{"formula": "VNbO₄", "sg": "I4₁md, #109", "case": "AFM stacking of FM (001) layers", "xc": "r²SCAN", "remark": "doubtful: it includes the strain energy of another functional's geometry", "ΔE with respect to the FM-initialized state [meV per V atom]": 63.79}
{"formula": "cubic PbVO3", "sg": "Pm-3m", "case": "no spin", "xc": "PBE", "remark": "doubtful", "ΔE with respect to the FM-initialized state [meV per V atom]": 17.53}